Simulation summary

Task: estimate the PBEsol result for NaIn (Fd-3m) (remark: without LO-TO splitting).
Answer: highest Γ-point phonon frequency 186 1/cm

Task: estimate the r²SCAN result for magnesium arsenide (Mg<sub>3</sub>As<sub>2</sub>) (P-3m1) (using the Mg<sub>3</sub>Sb<sub>2</sub> cell parameters) (remark: without LO-TO splitting).
Answer: highest Γ-point phonon frequency 233 1/cm

Q: What does MACE-MPA-0 (machine-learned potential) give for intermetallic BaSn<sub>5</sub> (P6/mmm) (remark: without LO-TO splitting)?
A: The highest Γ-point phonon frequency is 125 1/cm.

Q: What does MACE-MPA-0 (machine-learned potential) give for tungsten molybdenum oxide (W<sub>3</sub>MoO<sub>12</sub>) (P4) (remark: without LO-TO splitting)?
A: The highest Γ-point phonon frequency is 1022 1/cm.